Crystal & Case & Theory & Remark & Result \\
\hline
otherwise H-terminated Si(001)-2×1 & band of the rock of SiH3 bonded to Ge (2 modes per cell) at the reacting site after the step SiH3CH3(g) → SiH3* + CH3* (at the two atoms of one dimer (bare Ge and bare Ge)), in-plane cell area of 2.4 nm² & DFT-PBEsol & not checked against measurements; the product may have lower forms; rough, from few k-points & infrared intensity (per cell, summed over both in-plane directions) 29 km/mol \\
(0001)-oriented α-Al$_{2}$O$_{3}$ with a hydroxylated surface (15.3 bridging OH sites/nm²) & band of the O-C stretch of CH3 bonded to O (mixed with the bend of OH bonded to two Al and Hf; one mode per cell) at the reacting site after the step O-H* + Hf(MeCp)2Me(OMe) → O-Hf(MeCp)2(OMe)* + CH4, in-plane cell area of 1.4 nm² & r²SCAN+rVV10 & not checked against measurements; the product may have lower forms & infrared intensity (per cell, field normal to the surface) 40 km/mol \\